Simulation summary

AgMoAsO6 in P-31c, trigonal was studied in DFT-HSE06, where its computed smallest direct gap equals 1.27 eV, its computed band gap including spin-orbit coupling equals 0.99 eV and its computed direct gap E_g,dir with spin-orbit coupling included equals 1.23 eV.
Within DFT-r2SCAN, SrCuSbS3 in P21/m, monoclinic is found to have a hole effective mass along the b axis of 0.55 m_e.